{"formula": "surface obtained by adding 3.6 Cl atoms per nm² to bare Al(111)", "case": "recoil ejection of AlCl from the surface, kick along the outward normal to the group fragment of 1 Al and 1 Cl as a whole, which has 2 Al-Al and 2 Al-Cl bonds to the surface and whose Al lies 1.65 Å below the highest atom, 0.83 nm² cell at 0 K", "xc": "r²SCAN", "average Al-Al bond length to the surface before the kick [angstrom]": 2.77, "mean aluminum-chlorine bond length to the surface before the kick [angstrom]": 2.28, "pre-kick Al-Cl bond length in the group [angstrom]": 2.12, "total QTAIM charge of the group prior to recoil [e]": 0.72, "QTAIM charge of the kicked Al atom prior to the kick [e]": 1.52, "pre-recoil average Bader net charge of the aluminum atoms bonded to it [e]": 0.07}